We ran r2SCAN+rVV10 on a surface Rh atom (bonded to 9 Rh, and to O of the adsorbate; 0.1 Å above the adsorbate-free surface's top heavy atom; one of 4 alike) beside reacted H2O2 (split into O (on Rh) and H2O (on Rh)) on bare Rh(111) surface (1.01 nm⁻² coverage) (remark: other products may be lower) and found that its Rh-Rh bond length (min) is 2.67 Å, its max. Rh-Rh bond distance is 2.75 Å and its substrate–adsorbate bond distance d(Rh–O) is 1.98 Å.